Simulation summary

## gaseous HfCl2(OH)2, name: dichlorodihydroxohafnium
binary-encounter-Bethe (BEB) theory on G0W0 levels//ωB97X-D3(BJ) results
remark: not checked against measurements
peak total electron-impact ionization cross section: 14.9 Å²
electron energy at the peak of the ionization cross section: 76 eV

## amorphous gallium zinc oxide with an atomic Ga:Zn ratio of 1:5, H atom (neighbours Zn at 1.74 Å (which has 4 O), Zn at 1.76 Å (4 O); nearest O at 2.64 and 2.65 Å) at an O vacancy with one H 2.3 Å away (charge -1; as H on metal; the missing O was bonded to 2 Ga and 1 Zn; the metals nearest to the vacant site are Ga at 1.6 Å, Ga at 1.8 Å, Zn at 2.5 Å, Zn at 2.9 Å and Zn at 3.3 Å)
DFT (r2SCAN) results
remark: such values missed their lab check, which had only other elements; a learned potential made the glass; metals trap two of the electrons, and in HSE06 such forms are almost never as stable as charge +1
quadrupole coupling C_Q of ²H: 0.061 MHz
field-gradient asymmetry η: 0.08

## LiF (lithium fluoride) (Fm-3m), shear plane (111), shear direction [11-2], remaining stresses zero
DFT (r2SCAN) results
distance between the Li-F neighbours that the load stretches most (at 17.5% shear strain): 2.111 Å

## SnSSe on ZrSe2 with the S plane at the interface (S-Sn-Se upward), AbC AbC stacking, site order bottom to top, uppercase = anion, coherently strained layers
HSE06 on r²SCAN+rVV10 geometries results
remark: not checked against measurements
valence band maximum relative to the vacuum above (at Γ): -5.862 eV
share of the valence band maximum on layer 1 from the bottom: 100 %
share of the valence band maximum on layer 2 from the bottom: 0.00 %
conduction band minimum relative to the vacuum above (at M): -4.970 eV
share of the conduction band minimum on layer 1 from the bottom: 32 %
share of the conduction band minimum on layer 2 from the bottom: 68 %

## α-cristobalite SiO2(101) with 4.9 single silanols per nm², Cl atom (in Cl3H2NTa; bonded to Ta; accepting an H bond from O; one of 3 alike) of the adsorbed product of the step O-TaCl4* + NH3 → O-TaCl3(NH2)* + HCl (earlier: TaCl5 binds at O-H and loses Cl as HCl), coverage 0.61 per nm²
PBEsol ΔSCF on r²SCAN+rVV10 geometries results
remark: not checked against measurements; the product may have lower forms
core-level Cl 2p3/2 binding-energy shift (relative to Cl bonded to Ta in gaseous TaCl5, a mean over 5 such atoms): -1.36 eV

## WF6 adsorbate on fluorinated MgO(111), σ(bridging F) = 13.1 nm⁻², molecular adsorption, coverage 1.09 nm⁻²
rev-vdW-DF2//r²SCAN+rVV10 results
remark: not checked against measurements
adsorption energy (negative if bound): -0.18 eV

## reaction Ru(cymene)(chd)* → Ru(cyclo[CH2CHCHCHCHCH])(cymene)* + H* on Ru(10-15) precovered with 5.9 CO per nm², 1.69 nm² cell, chd: 1,3-cyclohexadiene, cymene: p-cymene
optB88-vdW//rev-vdW-DF2 results
remark: the same calculation in rev-vdW-DF2 missed its lab check on clean surfaces' barriers; the barrier may be too high, as the path starts above the reactants' lowest state
energy of the transition state less that on the clean surface, both relative to the gas: 1.75 eV

## Ga7AlAs8 (F-43m), interstitial Pd, an ordered alloy, in the growth that favours it most, with chemical potentials relative to the elements of -0.75 eV for Pd
r²SCAN with HSE06 band edges results
remark: a lower state may be missing; the defect may not keep this charge in a larger cell; not checked against measurements
formation energy with Fermi level at valence band top (charge +3): 2.54 eV

## PtAl2 (platinum dialuminide) (Fm-3m), fluorite type, confining pressure 4 GPa, shear on (001) toward [110], other stresses free to relax, stress and strain taken from the pressurized cell
DFT (r2SCAN) results
remark: past the first instability in r2SCAN
lowest phonon frequency (over a small supercell's wavevectors without the translations, negative if imaginary, at 10.5% shear strain): -0.79 THz
lowest phonon frequency (over a small supercell's wavevectors without the translations, negative if imaginary, at 14% shear strain): -1.54 THz
lowest phonon frequency (over a small supercell's wavevectors without the translations, negative if imaginary, at 21% shear strain): -2.34 THz
lowest phonon frequency (over a small supercell's wavevectors without the translations, negative if imaginary, at 35% shear strain): -3.00 THz

## amorphous gallium zinc oxide with an atomic Ga:Zn ratio of 1:1, Zn atom (bonded to 4 O; to 5 O without the defect; 2.14 Å from the defect) at an O vacancy (charge 0; the missing O was bonded to 1 Ga and 2 Zn; nearest metals Ga at 1.5 Å, Zn at 1.8 Å, Zn at 2.1 Å, Ga at 2.8 Å and Ga at 3.3 Å)
HSE06 on r²SCAN geometries results
remark: such values missed their lab check; a learned potential made the glass
quadrupole coupling C_Q of ⁶⁷Zn: 11.9 MHz

## a 4-atom Nb cluster on a free monolayer of MoS2, with one top S in 16 missing, lowest heaped or upright form
r²SCAN+rVV10 results
shortest Nb-Nb distance within the cluster: 2.26 Å
shortest distance to a surface S atom: 2.45 Å
net Bader charge on the cluster: 1.77 e
net Hirshfeld spin moment on the cluster: 0.0 μB
adhesion energy against the free cluster frozen in this shape (positive if bound): 8.16 eV

## rhombohedral lanthanum aluminate (R-3c), Hf_Al-Mg_Al complex, charge 0, atom: Hf with 6 O at 1.98 to 2.03 Å, part of the defect
r²SCAN ΔSCF results
remark: such values missed their lab check, which had only other elements; the frozen core may make Hf's shifts 10 to 20% too large
core-level Hf 4f binding-energy shift (relative to Hf on Al's site at charge +1): -0.22 eV
initial-state part of the Hf 4f shift (relative to Hf on Al's site at charge +1): -0.22 eV
final-state (screening) part of the Hf 4f shift (relative to Hf on Al's site at charge +1): 0.00 eV

## rock salt AlN with P on 8.33% of the anion sites, supercell of Al48P4N44, σ_ij = 0 for all components
DFT (PBEsol) results
remark: the same calculation in r2SCAN+rVV10 missed its lab check
energy relative to the wurtzite phase: 339.9 meV per formula unit

## 4H-silicon carbide (P63mc), pair made of a B atom occupying a Si lattice site and a vanadium atom occupying a Si lattice site, lowest-energy structure taken separately for each charge
hybrid DFT (HSE06) results
remark: the pair may not be bound; not checked against measurements
lowest principal value of the elastic dipole (positive if it expands the crystal) (charge -2, Fermi level at the valence band top): -1.5 eV
middle principal value of the elastic dipole (positive if it expands the crystal) (charge -2, Fermi level at the valence band top): -1.3 eV
highest principal value of the elastic dipole (positive if it expands the crystal) (charge -2, Fermi level at the valence band top): 2.8 eV

## hafnon (hafnium silicate), point defect Cu_Hf, charge -1, spin 1, about C2v symmetry, nucleus: O with 1 Si at 1.62 Å, 1 Cu at 2.18 Å and 1 Hf at 2.19 Å, 2.18 Å from the atom with the most spin, mean of 2 alike
r²SCAN on HSE06 geometries results
remark: in a test radical the isotropic part was over 25% off the all-electron value
isotropic ¹⁷O hyperfine coupling a: -26.3 MHz
axial ¹⁷O hyperfine coupling b (A∥ = a + 2b): -6.19 MHz

## lone Zn adatom at a square-microfaceted A step on Pd(111)
transition-state theory on RPBE with PBEsol's prefactor results
remark: the same calculation in r2SCAN+rVV10 missed its lab check on barriers; the slab's magnetism may be an artefact
rate per path of descending the step by a hop (25 °C): 5.6e+07 s⁻¹
rate per path of descending the step by a hop (100 °C): 4.8e+08 s⁻¹
rate per path of descending the step by a hop (250 °C): 5.5e+09 s⁻¹
rate per path of descending the step by a hop (400 °C): 2.1e+10 s⁻¹